Simulation summary

Cl$_4$HTl in C2/c was studied in r2SCAN+rVV10, where its hole density of states mass equals 6.1 m_e, its effective density of valence states at 300 K equals 3.7e+20 per cm³ and its distance to the next valence band equals 0.00 eV.

TlCu(SeO4)(OH) in P21/m was studied in r²SCAN, where its hole density of states mass equals 13 m_e, its effective density of valence states at 300 K equals 1.2e+21 per cm³ and its distance to the next valence band of its spin equals 0.00 eV.

C$_2$H$_{10}$Li$_2$N$_2$O$_8$S$_2$ in C2/c was studied in r2SCAN+rVV10, where its hole density of states mass equals 20 m_e, its effective density of valence states at 300 K equals 2.3e+21 per cm³ and its distance to the next valence band equals 0.00 eV.

Within r2SCAN+rVV10, ClGaS in Pmn2$_1$ is found to have a hole density of states mass of 3.6 m_e, an effective density of valence states at 300 K of 1.7e+20 per cm³ and a distance to the next valence band of 0.00 eV.